First-principles data

[r²SCAN+D4] YO(NO₃) (yttrium oxynitrate) [Pcca]: volume = 11.5 Å3/atom
[r²SCAN+rVV10] Ni₅Se₈ [F-43m]: volume = 18.3 Å3/atom